According to DFT (r2SCAN), cubic GaCr4Se8 [F-43m] has an average volume per atom of 21.7 Å3/atom.
According to r2SCAN+rVV10, Ca3AsBr3 [Pm-3m] has a Ca-projected ⟨ω_ph⟩ of 172 1/cm, an As-projected ⟨ω_ph⟩ of 145 1/cm and a Br-projected ⟨ω_ph⟩ of 91 1/cm.
According to DFT (r2SCAN), CuGaSeS [I212121] has a n_a of 2.894, a n_b of 2.885 and a refractive index n_c (E ∥ c) of 2.890.
According to r2SCAN+rVV10, triclinic GaSe2 [P-1] has an average volume per atom of 25.6 Å3/atom.
At the hybrid DFT (HSE06) level, negative charge carriers (e⁻) in zircon-type HoPO4 shows a largest ratio of power factor to scattering time at room temperature of 23 ×10¹⁰ W/(m K² s), a largest ratio of power factor to scattering time at 600 K of 53 ×10¹⁰ W/(m K² s) and a largest ratio of power factor to scattering time at 900 K of 74 ×10¹⁰ W/(m K² s).
At the r2SCAN and r2SCAN+rVV10 level, Al2SiTe [I-42d] shows a high-frequency dielectric constant of 9.69, an ε_ionic of 2.22, a real part of the refractive index of 3.11, a linear birefringence of 0.023, a reflectance R (hν < E_g) of 0.264 and a clamped-ion polarisability of 18.6 Å³ per formula unit.
At the HSE06+SOC level, negative charge carriers (e⁻) in monoclinic SrZnAs2O7 [P21/c] shows a thermopower S with 1e+18 carriers/cm³ at 900 K of -530 μV/K, a thermopower S with 1e+19 carriers/cm³ at 900 K of -334 μV/K and a thermopower S with 1e+20 carriers/cm³ at 900 K of -153 μV/K.
At the r2SCAN+rVV10 level, orthorhombic MgInBr3 [Pnma] (remark: without LO-TO splitting) shows a top zone-centre optical mode of 294 1/cm.
According to r2SCAN+SOC, negative charge carriers (e⁻) in rhombohedral CsClO3 [R3m] has a thermopower S with 1e+18 carriers/cm³ at 600 K of -706 μV/K, a thermopower S with 1e+19 carriers/cm³ at 600 K of -508 μV/K, a thermopower S with 1e+20 carriers/cm³ at 600 K of -313 μV/K and a thermopower S with 1e+21 carriers/cm³ at 600 K of -142 μV/K.
At the DFT (r2SCAN) level, trigonal Ba9Sn3N2 [P-3m1] (remark: has imaginary modes; may be too low, without LO-TO splitting) shows an upper limit of the phonon spectrum of 347 1/cm.
According to HSE06+SOC, hole transport in tetragonal AgIn5Te8 [P-42m] has a largest ratio of power factor to scattering time at room temperature of 15 ×10¹⁰ W/(m K² s), a largest ratio of power factor to scattering time at 600 K of 29 ×10¹⁰ W/(m K² s) and a largest ratio of power factor to scattering time at 900 K of 37 ×10¹⁰ W/(m K² s).
According to r2SCAN+U and HSE06, trigonal Mg7Mn5O12 [P3m1] has a largest ω_LO among the polar modes of 691 1/cm.
According to DFT (r2SCAN), HgSO4 [Pmn21] has a high-frequency dielectric constant of 3.58, an ε_ionic of 8.50, a real part of the refractive index of 1.89, a linear birefringence of 0.128, a reflectance R (hν < E_g) of 0.095 and a clamped-ion polarisability of 8.51 Å³ per formula unit. In the lab, HgSO4 (Pmn21) shows a refractive index of 1.81 (at 589 nm, middle principal value).
According to DFT (r2SCAN), MgSc2Se4 spinel has a Mg-projected ⟨ω_ph⟩ of 237 1/cm, a Sc-projected ⟨ω_ph⟩ of 196 1/cm and a Se-projected ⟨ω_ph⟩ of 139 1/cm.
According to HSE06+SOC, holes in LaScGeO5 [C2/c] has a thermopower S with 1e+18 carriers/cm³ at 600 K of 814 μV/K, a thermopower S with 1e+19 carriers/cm³ at 600 K of 616 μV/K, a thermopower S with 1e+20 carriers/cm³ at 600 K of 419 μV/K and a thermopower S with 1e+21 carriers/cm³ at 600 K of 235 μV/K.
According to HSE06+SOC, hole transport in tetragonal TaO(AsO4) [P4/n] has a largest ratio of power factor to scattering time at room temperature of 24 ×10¹⁰ W/(m K² s), a largest ratio of power factor to scattering time at 600 K of 38 ×10¹⁰ W/(m K² s) and a largest ratio of power factor to scattering time at 900 K of 45 ×10¹⁰ W/(m K² s).
According to r2SCAN+U and HSE06, monoclinic NiMnV4O12 [C2] (remark: signs depend on the cell's orientation) has a piezoelectric strain tensor component d14 of -1.0 pC/N, a piezoelectric strain tensor component d16 of 0.0 pC/N, a piezoelectric strain tensor component d21 of -0.3 pC/N, a piezoelectric strain tensor component d22 of 0.5 pC/N, a piezoelectric strain tensor component d23 of 0.1 pC/N and a piezoelectric strain tensor component d25 of -2.5 pC/N.
At the r2SCAN+U level, triclinic MnCrO3 [P-1] (T/K = 600) shows a lattice contribution to the thermal conductivity parallel to a of 11 W m-1 K-1, a lattice thermal conductivity along the b axis of 10 W m-1 K-1 and a phonon thermal conductivity parallel to c of 12 W m-1 K-1.
At the r2SCAN and r2SCAN+rVV10 level, Ba4Bi2O [I4mm] (remark: signs depend on the cell's orientation) shows a r33^ion of -2.12 pm/V, a r51^ion of 3.00 pm/V and a r13^ion of 1.71 pm/V.
At the r2SCAN+U level, LiMnO(PO4) [P-1] shows a specific heat c_v at 298 K of 0.758 J g⁻¹ K⁻¹.
At the DFT (r2SCAN) level, LaGa2Al2 [I4/mmm] shows an unscreened plasma frequency of 5.3 eV, an rms Fermi velocity of 0.71 ×10⁶ m/s, a logarithmic moment ω_ln of the Eliashberg function of 15 meV, an α²F(ω)/ω-weighted RMS phonon energy of 20 meV, a λ⟨ω²⟩ of 190 meV² and a phonon energy at which the cumulative electron-phonon coupling λ(ω) reaches half its total of 14 meV.
According to HSE06+SOC, electrons in Sr3SeS2 [P-3m1] has a largest ratio of power factor to scattering time at room temperature of 10 ×10¹⁰ W/(m K² s), a largest ratio of power factor to scattering time at 600 K of 29 ×10¹⁰ W/(m K² s) and a largest ratio of power factor to scattering time at 900 K of 52 ×10¹⁰ W/(m K² s).
According to r2SCAN+SOC, TmCuGe [P63/mmc] (remark: The undoped crystal's own electrons and holes change the coefficient by 10 μV/K or more up to 10²¹ per cm³ at 300 K, up to 10²¹ at 600 K and up to 10²¹ at 900 K, and the second set's often at heavier doping and lower temperature too. Those values, of which some even have their sign reversed, hang on the overlap, and on giving electrons and holes the same relaxation time. r2SCAN can close a real gap. In the DFT code and without spin-orbit coupling, HSE06 gives these bands no gap) has an intrinsic S at room temperature of -12 μV/K, an intrinsic S at 600 K of -24 μV/K and an intrinsic S at 900 K of -32 μV/K.
At the HSE06+SOC level, negative charge carriers (e⁻) in tetragonal In2AsP [P-4m2] shows a thermopower S with 1e+18 carriers/cm³ at 900 K of -285 μV/K and a thermopower S with 1e+19 carriers/cm³ at 900 K of -125 μV/K.